CdPbAsSb (Cc); SevenNet-0 (machine-learned potential); G<sub>VRH</sub>: 5.53 GPa; VRH-averaged elastic modulus E: 15.70 GPa; VRH Poisson's ratio: 0.419; longitudinal sound velocity v<sub>l</sub> (polycrystalline): 2.537 km/s; transverse sound velocity v<sub>t</sub> of the polycrystalline aggregate: 0.948 km/s; Debye temperature Θ<sub>D</sub> from the average sound velocity: 98.10 K
Ca<sub>2</sub>LaAl<sub>9</sub> (R-3m); GGA-PBEsol; elastic modulus C<sub>33</sub>: 134.6 GPa; elastic modulus C<sub>44</sub>: 39.08 GPa; VRH Poisson's ratio: 0.245; longitudinal sound velocity v<sub>l</sub> (polycrystalline): 6.215 km/s; transverse sound velocity v<sub>t</sub> of the polycrystalline aggregate: 3.613 km/s; Debye temperature Θ<sub>D</sub> from the average sound velocity: 438.4 K
NaLiTeO<sub>4</sub> (I-4), ε = +2.4% along [110], all other strain components zero; PBEsol+D3(BJ) (remark: doubtful: it relaxed to a cell whose proportions differ from the given one's by over 8%); strain energy E<sub>s</sub>: 1.215 meV per atom; σ<sub>uniaxial</sub> (tensile > 0): 1.199 GPa
CoRhSi<sub>4</sub> (I422); AM05; volume: 12.9 Å³/atom
Li<sub>3</sub>YP<sub>2</sub> (P-3m1); PET-OMAD-S (machine-learned potential); bulk modulus B<sub>0</sub>: 63 GPa
CsKPdGe2 (P-6m2), +2% biaxial strain in the (10-10) plane; DFT-LDA; strain energy E<sub>s</sub>: 8.035 meV per atom; direction-averaged in-plane stress σ<sub>ip</sub> (positive for tension): 1.678 GPa
rhenium ditelluride (ReTe<sub>2</sub>) (P-6m2); r²SCAN+rVV10; calculated energy gap: 0.00 eV
Fe<sub>3</sub>Pt<sub>6</sub>MnNi<sub>2</sub> (C2/m); GGA-PBEsol (remark: not the ground state); mean Ni–neighbor distance (12 nearest neighbors): 2.660 angstrom; mean Mn–neighbor distance (12 nearest neighbors): 2.674 angstrom
SrNiGe (P4/nmm); HSE06 hybrid DFT; calculated energy gap: 0.00 eV
RbNaZn<sub>2</sub>Bi<sub>2</sub> (P-3m1); PET-OMat-S (machine-learned potential); volume: 32.7 Å³/atom
Cs<sub>2</sub>H<sub>2</sub>SeS (Pm); DFT-LDA; volume: 28.4 Å³/atom
Mg<sub>6</sub>HgO<sub>7</sub> (Immm); PET-OMAD-S (machine-learned potential); lowest zone-centre optic mode frequency (negative when imaginary): -102.4 cm⁻¹